Cu(O2)F3 (P2/m, monoclinic); r2SCAN+rVV10; magnetization M: 0.00 Bohr magnetons per atom
K2NaCu2Br6 (C2/m, monoclinic); r2SCAN+U+rVV10; magnetization M: 0.00 Bohr magnetons per atom
CaMn2(P2O7)2 (P1, triclinic); r2SCAN+U; magnetization M: 0.38 Bohr magnetons per atom
YbFeON (Pca21); DFT (r2SCAN); magnetization M: 0.00 Bohr magnetons per atom